Simulation summary

PET-MAD-S 1.6 (machine-learned potential) run on orthorhombic calcium gallium germanide (Ca3Ga2Ge2) [Immm, No. 71], neutral native Ga interstitial (Ga_i), 35-atom supercell, referenced to the pure elements finished: energy of formation = 1.76 eV
HSE06 run on Mg2CdZnTe4 [Pmm2], neutral Zn-on-Te antisite (next to 2 Cd and 2 Mg), 32-atom cell, from the pure elements finished: energy of formation = 3.86 eV
HSE06 run on orthorhombic Y6Zn5Al intermetallic [Cmmm, No. 65], neutral Zn vacancy defect (Vac_Zn) (site 3 of 3), 36-atom supercell, referenced to the pure elements (remark: doubtful: it includes the strain energy of another functional's geometry) finished: energy of formation = 1.50 eV
HSE06 run on ordered GaTe0.5Se0.25S0.25, neutral Ga vacancy defect (Vac_Ga) (site 5 of 8) in a sheet, 32-atom supercell, referenced to the pure elements (remark: doubtful: it includes the strain energy of another functional's geometry) finished: energy of formation = 2.69 eV
HSE06 run on MgSc2Pd4Sn [R-3m], neutral Pd vacancy (next to 3 Mg, 6 Pd, 4 Sc and 1 Sn), 32-atom cell, from the pure elements (remark: doubtful: it includes the strain energy of another functional's geometry) finished: energy of formation = 2.00 eV
HSE06 run on monoclinic rhodium silver telluride (RhAgTe4) [P2/m, No. 10], neutral Te vacancy defect (Vac_Te) (3-fold site), 24-atom supercell, referenced to the pure elements (remark: doubtful: it includes the strain energy of another functional's geometry) finished: energy of formation = 1.27 eV
PBEsol run on Y5SnSi2 [I4/mcm], neutral Si vacancy, 32-atom cell, from the pure elements (remark: doubtful: it relaxed to a cell whose proportions differ from the given one's by over 8%) finished: energy of formation = 2.88 eV
r2SCAN run on rhombohedral magnesium indium hafnium oxide (MgIn2HfO6) [R3, No. 146], neutral O vacancy defect (Vac_O) (site 1 of 2), 40-atom supercell, referenced to the pure elements finished: energy of formation = 4.76 eV
HSE06 run on trigonal La6In2Al intermetallic [P31m, No. 157], neutral Al-on-In antisite (Al_In), 27-atom supercell, referenced to the pure elements (remark: doubtful: it includes the strain energy of another functional's geometry) finished: energy of formation = 0.30 eV
r2SCAN run on cubic In2Y6NO [Fm-3m, No. 225], neutral In vacancy defect (Vac_In), 40-atom supercell, referenced to the pure elements finished: energy of formation = 4.22 eV
PBEsol run on PbCdSeTe [R3m], neutral Te-on-Pb antisite, 28-atom cell, from the pure elements (remark: doubtful) finished: energy of formation = 2.36 eV
optB88-vdW run on monoclinic Sc2GeO5 [C2/c, No. 15], neutral Sc vacancy defect (Vac_Sc) (site 3 of 3), 48-atom supercell, referenced to the pure elements (remark: doubtful: it includes the strain energy of another functional's geometry) finished: energy of formation = 15.33 eV
MACE-MPA-0 (machine-learned potential) run on orthorhombic PdAu4In2 intermetallic [Cmmm, No. 65], neutral Au vacancy defect (Vac_Au) (site 1 of 2), 28-atom supercell, referenced to the pure elements finished: energy of formation = 0.59 eV
r²SCAN+rVV10 run on rhombohedral cadmium chromium fluoride (CdCrF6) [R-3, No. 148], neutral interstitial H atom (H_i), 32-atom supercell, referenced to the pure elements finished: energy of formation = -1.38 eV
SOGGA run on tetragonal U2W intermetallic [I4/mmm, No. 139], neutral U vacancy defect (Vac_U), in the tungsten-rich limit, using a cell of 27 atoms (remark: doubtful: it includes the strain energy of another functional's geometry) finished: energy of formation = 2.76 eV
r²SCAN+rVV10 run on monoclinic MoTiS2Se2 [Pm, No. 6], neutral S vacancy defect (Vac_S) (site 2 of 4), 24-atom supercell, referenced to the pure elements finished: energy of formation = 3.79 eV
WC run on In5AlN4As2 [P3m1], neutral N vacancy (site 1 of 4), 36-atom cell, from the pure elements (remark: doubtful: it includes the strain energy of another functional's geometry) finished: energy of formation = 0.80 eV
r2SCAN run on monoclinic Ir2Cu3Al5 intermetallic [C2/m, No. 12], neutral Al-on-Ir antisite (Al_Ir), 30-atom supercell, referenced to the pure elements finished: energy of formation = 1.65 eV
HSE06 run on trigonal magnesium scandium selenide (MgScSe2) [P-3m1, No. 164], neutral native Sc interstitial (Sc_i), 36-atom supercell, referenced to the pure elements (remark: doubtful: it includes the strain energy of another functional's geometry) finished: energy of formation = 3.10 eV
PBEsol run on In3Ga3As2Sb4 [P3m1], neutral Ga vacancy (site 3 of 3), 36-atom cell, from the pure elements (remark: doubtful) finished: energy of formation = 2.02 eV
PBEsol run on Al3N2P [Cm], neutral P-on-Al antisite (site 5 of 6), 36-atom cell, from the pure elements finished: energy of formation = 3.12 eV
r²SCAN+D3(BJ) run on triclinic CdBaP2O7 [P-1, No. 2], neutral P-on-Cd antisite (P_Cd), 44-atom supercell, referenced to the pure elements (remark: doubtful: it includes the strain energy of another functional's geometry) finished: energy of formation = 3.37 eV
r2SCAN run on Ca2Rh6B [Fm-3m], neutral B vacancy, 36-atom cell, from the pure elements finished: energy of formation = 2.68 eV
PBEsol run on rhombohedral ordered Cd0.25Hg0.5Zn0.25Te [R3m, No. 160], neutral Hg-on-Zn antisite (Hg_Zn), 32-atom supercell, referenced to the pure elements finished: energy of formation = 0.41 eV
r²SCAN+rVV10 run on tetragonal manganese nickel phosphide (MnNi5P) [P4/mmm, No. 123], neutral Ni-on-P antisite (Ni_P), 28-atom supercell, referenced to the pure elements finished: energy of formation = 3.82 eV
r²SCAN+D3(BJ) run on Cd3Hg2S4Te [Imm2], neutral Te-on-Hg antisite (next to 4 S), 30-atom cell, from the pure elements finished: energy of formation = 2.25 eV
LDA run on triclinic Ga6N2PAs3 [P1, No. 1], neutral interstitial O atom (O_i), 24-atom supercell, referenced to the pure elements (remark: doubtful: it includes the strain energy of another functional's geometry) finished: energy of formation = -2.02 eV
r²SCAN+D3(BJ) run on orthorhombic W2Pt3Pd intermetallic [Pmm2, No. 25], neutral interstitial O atom (O_i), 36-atom supercell, referenced to the pure elements (remark: doubtful: it includes the strain energy of another functional's geometry) finished: energy of formation = 0.82 eV
HSE06 run on Sc4Ga2CN [P-3m1], neutral Ga-on-Sc antisite (next to 3 C), 32-atom cell, from the pure elements (remark: doubtful: it includes the strain energy of another functional's geometry) finished: energy of formation = 2.05 eV
r2SCAN run on triclinic ordered Mg0.125Zn0.875S0.5Se0.5 [P1, No. 1], neutral Zn vacancy defect (Vac_Zn) (site 4 of 7), 32-atom supercell, referenced to the pure elements finished: energy of formation = 3.88 eV
PBEsol run on spinel Cr2HgSe4, neutral Se-on-Hg antisite (Se_Hg), 28-atom supercell, referenced to the pure elements finished: energy of formation = 1.18 eV
r2SCAN run on LaRh6In5 [Cmmm], neutral Rh vacancy (13-fold site), 36-atom cell, from the pure elements finished: energy of formation = 0.65 eV